Computed values

r2SCAN with HSE06 band edges predicts that a vacant oxygen site (VO) in Ba3 N2 O1 Zn1 (P4/mmm) (remark: further charges may be stable) has an unpaired-spin count for q = +1 of 1 and an unpaired-spin count for q = 0 of 0.00.
r2SCAN+rVV10 with HSE06 band edges gives As vacancy in K2LiInAs2 (Cmce) (site 8f at 0 0.1 0.23) (remark: further charges may be stable) a full width at half maximum of the emission band at 300 K for hole capture at charge 0 of 0.31 eV.
DFT (r2SCAN) predicts that the (10-1) surface of CsLa(SO4)2 (P21/c) (ending in half a plane of O over half a plane of O, half a plane of O, S, half a plane of O, CsLaO, S, O, O, O, O, O, O, S, CsLaO and 2 O) has a surface energy per unit area of 0.28 J/m².
r2SCAN+rVV10 predicts that the (010) surface of C4H8Li2O8 (P-1) (ending in half a plane of H over half a plane of Li, O, half a plane of H and O) has a scalar surface stress ½ Tr f (positive if tensile) of 0.0 N/m.